Au2VTi3 [Cm] was studied in DFT (PBEsol) (remark: doubtful: the result may have an error that comes from the set-up or the analysis), where its mean distance from the Ti site to its first shell of neighbours equals 2.875 Å.
Within r2SCAN+D3(BJ), Ti4Te5S3 [Cm] is found to have a mean distance from the Ti site to its first shell of neighbours of 2.602 Å.
TiMo4STe9 [Cm] was studied in r2SCAN+rVV10, where its mean distance from the Ti site to its first shell of neighbours equals 2.301 Å.